| Formula | Symmetry | Functional | Result |
|---|---|---|---|
| CsRbK2OBr2 | I4mm | r2SCAN+rVV10 | ⟨V_Bader⟩(Cs) 39.5 Å3; ⟨V_Bader⟩(Rb) 31.1 Å3; ⟨V_Bader⟩(K) 20.8 Å3; ⟨V_Bader⟩(O) 19.6 Å3; ⟨V_Bader⟩(Br) 47.0 Å3 |
| MgZnPdF6 | P-31c | r2SCAN | ⟨V_Bader⟩(Mg) 4.4 Å3; ⟨V_Bader⟩(Zn) 8.5 Å3; ⟨V_Bader⟩(Pd) 15.0 Å3; ⟨V_Bader⟩(F) 13.3 Å3 |
| ScMg3Au12 | P4/mmm | r2SCAN | ⟨V_Bader⟩(Sc) 10.2 Å3; ⟨V_Bader⟩(Mg) 5.7 Å3; ⟨V_Bader⟩(Au) 21.1 Å3 |
| ordered Sr1.5Ca3.5Pd2 | C2/m | r2SCAN | ⟨V_Bader⟩(Sr) 25.3 Å3; ⟨V_Bader⟩(Ca) 22.0 Å3; ⟨V_Bader⟩(Pd) 52.6 Å3 |
| C8H14N2O7 | P-1 | r2SCAN+rVV10 | ⟨V_Bader⟩(C) 7.3 Å3; ⟨V_Bader⟩(H) 3.9 Å3; ⟨V_Bader⟩(O) 16.4 Å3; ⟨V_Bader⟩(N) 13.5 Å3 |
| BaZn2GaAl | I-4m2 | r2SCAN | ⟨V_Bader⟩(Ba) 26.1 Å3; ⟨V_Bader⟩(Zn) 22.0 Å3; ⟨V_Bader⟩(Ga) 22.2 Å3; ⟨V_Bader⟩(Al) 18.0 Å3 |
| Rh4CuGa3 | R-3m | r2SCAN | ⟨V_Bader⟩(Rh) 15.9 Å3; ⟨V_Bader⟩(Cu) 10.5 Å3; ⟨V_Bader⟩(Ga) 10.6 Å3 |
| Ba2In2Ge | C2/m | r2SCAN | ⟨V_Bader⟩(Ba) 32.0 Å3; ⟨V_Bader⟩(In) 39.2 Å3; ⟨V_Bader⟩(Ge) 34.4 Å3 |
| Sc4Pd7Si2 | Pbam | r2SCAN | ⟨V_Bader⟩(Sc) 10.7 Å3; ⟨V_Bader⟩(Pd) 20.1 Å3; ⟨V_Bader⟩(Si) 13.9 Å3 |
| CrTaSe4 | P2/m | r2SCAN+rVV10 | ⟨V_Bader⟩(Cr) 10.3 Å3; ⟨V_Bader⟩(Ta) 13.0 Å3; ⟨V_Bader⟩(Se) 28.1 Å3 |
| CaTiPt | P4/nmm | r2SCAN | ⟨V_Bader⟩(Ca) 15.9 Å3; ⟨V_Bader⟩(Ti) 11.7 Å3; ⟨V_Bader⟩(Pt) 40.5 Å3 |
| Mg5AgAu2In2 | P4/mbm | r2SCAN | ⟨V_Bader⟩(Mg) 7.2 Å3; ⟨V_Bader⟩(Ag) 38.8 Å3; ⟨V_Bader⟩(Au) 35.1 Å3; ⟨V_Bader⟩(In) 32.0 Å3 |
| K2Sb(SO4)F3 | P212121 | r2SCAN | ⟨V_Bader⟩(K) 19.9 Å3; ⟨V_Bader⟩(Sb) 19.3 Å3; ⟨V_Bader⟩(S) 3.6 Å3; ⟨V_Bader⟩(O) 17.2 Å3; ⟨V_Bader⟩(F) 16.0 Å3 |
| Ba4BiAs2 | I-42d | r2SCAN+rVV10 | ⟨V_Bader⟩(Ba) 29.7 Å3; ⟨V_Bader⟩(Bi) 52.9 Å3; ⟨V_Bader⟩(As) 44.7 Å3 |
| CoIrAsO6 | P-31c | r2SCAN+U | ⟨V_Bader⟩(Co) 9.4 Å3; ⟨V_Bader⟩(Ir) 11.4 Å3; ⟨V_Bader⟩(As) 6.0 Å3; ⟨V_Bader⟩(O) 11.1 Å3 |
| Li2AgPuCl8 | P-1 | r2SCAN+U | ⟨V_Bader⟩(Li) 3.9 Å3; ⟨V_Bader⟩(Ag) 17.5 Å3; ⟨V_Bader⟩(Pu) 17.9 Å3; ⟨V_Bader⟩(Cl) 32.4 Å3 |